We ran r2SCAN+D3(BJ) on Sn substituting for Bi (site 3 of 4) in bismuth monobromide (P-1, triclinic) (1 in 16) and found that its net spin moment of the cell is 1 μB and its largest spin moment on one atom is 0.276 μB. We ran DFT-PBEsol on neutral N in an interstitial position in Zn5Au6Mg (C2/m, monoclinic) (24-atom cell) and found that its density of states within about 0.4 eV of the Fermi level is 0.250 states/eV per atom. When Ir2SrAs2(100) surface (I4/mmm, tetragonal) (6.1 Å film) is calculated with DFT-PBEsol, the density of states within about 0.2 eV of the Fermi level is 0.544 states/eV per atom. We ran OFR2 on neutral Mn on the As site (next to 6 Ti) in Ti3MnC2As2 (P3m1, trigonal) (32-atom cell, from the pure elements) (remark: doubtful: it includes the strain energy of another functional's geometry) and found that its formation energy is 3.2 eV. When a thin (100)-oriented layer of CuRuCaSi2 (about 8 Å thick, with Mg for the outermost Ca) is calculated with DFT (LDA), the work function is 4.7 eV. We ran DFT-PBEsol on Ga substituting for Au in SnAu2In2 (P-3m1, trigonal) (1 in 12) and found that its substitution energy is 0.4 eV. When Mg substituting for Al in B20 AlPt (25% Mg) is calculated with DFT-r2SCAN, the density of states within about 0.4 eV of the Fermi level is 0.348 states/eV per atom. We ran DFT-r2SCAN on SnInPd4Ca2 (P-3m1, trigonal) and found that its lattice constant a is 4.581 Å and its lattice constant c is 9.079 Å. When ReSrBa2O6 (I4/m, tetragonal) is calculated with MACE-MPA-0 (machine-learned potential), the highest zone-centre vibration of the computed cell is 742.1 cm⁻¹. When a neutral Ir-on-Sc antisite in Sc3IrGa5 (P31m) (27-atom cell, from the pure elements) is calculated with DFT-HSE06 (remark: doubtful: it includes the strain energy of another functional's geometry), the formation energy is 2.5 eV. When CuSbTe(010) surface (Pnma, orthorhombic) (8.6 Å film) is calculated with DFT-r2SCAN, the work function is 5.0 eV. We ran DFT-r2SCAN on Zr6C5 (C2/m, monoclinic) and found that its lattice constant a is 5.787 Å, its lattice constant b is 10.00 Å, its lattice constant c is 5.786 Å, its density is 6.394 g/cm³, its mean distance to the nearest neighbour is 2.272 Å and its β of the conventional cell is 109.6 °. When trirutile-type nickel antimonate(100) surface (9.3 Å film) is calculated with DFT-HSE06, the mean distance to the nearest neighbour is 1.952 Å, the distance between the film's outermost nuclei is 9.141 Å and the shortest distance between two atoms is 1.858 Å. We ran DFT-PBEsol on a thin (110)-oriented layer of AlPdZr2 (about 11 Å thick) and found that its work function is 3.9 eV. When In substituting for Ag in Cu7Ag (Cmmm, orthorhombic) (1 in 4) is calculated with PET-MAD-S 1.6 (machine-learned potential), the substitution energy is -0.1 eV. When ZnBeTeS (Cm, monoclinic) is calculated with mTASK (remark: doubtful), the hole mass (harmonic mean over directions) is 0.359 m_e. When InRu2Ta(110) surface (P4/mmm, tetragonal) (6.7 Å film) is calculated with DFT-PBEsol, the work function is 4.7 eV. We ran DFT-HSE06 on Mo3CP (Cmcm) and found that its formation energy is -0.3 eV per atom. We ran TM on MnCu4Se4 (I-42m, tetragonal) and found that its net magnetic moment is 0.3 μB per atom. We ran PET-OMat-S (machine-learned potential) on SrScSb (P4/nmm) and found that its volume is 31 Å³ per atom. We ran PET-OMat-S (machine-learned potential) on Co2Pd3Ni4 (C2/m) and found that its formation energy is 0.0 eV per atom. We ran DFT-r2SCAN on Sn8Pd5Ni (P1, triclinic) and found that its mean distance from Pd to its 8 nearest neighbours is 2.780 Å. When the (110) surface of ZrRuIn (Cmcm) (8.1 Å film) is calculated with DFT-r2SCAN, the work function is 3.3 eV. We ran DFT-r2SCAN on Ta substituting for Co in B2 GaCo (Pm-3m, cubic) (1 in 16) (remark: doubtful: the cells may be in different spin or electronic states, so their differences needn't come from the stated change) and found that its density of states within about 0.4 eV of the Fermi level is 0.432 states/eV per atom.